- non-crystalline HfO₂ with an areal fluorine density of 6.7 atoms nm⁻², HfCl4 adsorbed, A = 1.19 nm² per cell: r2SCAN+rVV10 (remark: includes a rearrangement of the surface; one patch of a glass that a learned potential made; the slab has a lower form) closest approach of the molecule's Hf to any surface F atom 2.15 Å, closest approach of the molecule's Cl to any surface Hf atom 2.67 Å, Δd_max(Hf–Cl)/d0 upon adsorption 11 %, Bader net charge of the adsorbate 0.00 e